At the LAK level, Ti4N [Pm-3m] (on the lattice of Zr4N) shows a magnetic moment of 0.22 Bohr magnetons per atom. At the DFT-HSE06 level, Na3VH6 [R-3] shows a magnetic moment of 0.20 Bohr magnetons per atom. At the DFT-r2SCAN level, Ti2PtAu [P4/mmm] (on the lattice of Ti2PtPd) shows a magnetic moment of 0.42 Bohr magnetons per atom. At the DFT-HSE06 level, YCuMnGe2 [I-4m2] (-1.5% uniaxial strain along [110]) shows a magnetic moment of 0.80 Bohr magnetons per atom. According to optB88-vdW, Cs2MnCl5Br [I4mm] has a magnetic moment of 0.33 Bohr magnetons per atom. According to BLYP, Sr2PtCo3 [R-3m] has a magnetic moment of 0.64 Bohr magnetons per atom. At the rVV10 level, CrGa2S4 [P-3m1] (+1.5% biaxial strain in the (0001) plane, other dimensions held) shows a magnetic moment of 0.50 Bohr magnetons per atom. At the DFT-PBEsol level, CoPtCu10 [C2/m] (at 6 GPa) shows a magnetic moment of 0.10 Bohr magnetons per atom.